{"compound": "gaseous Se(tBu)2", "system": "name: bis(tert-butyl)selenium", "method": "ωB97M-V//ωB97X-D3(BJ)", "proportion of Se 4p character in the vertically ionised molecular orbital [%]": 92, "hole-orbital RMS radius (vertical ionisation) [angstrom]": 1.6}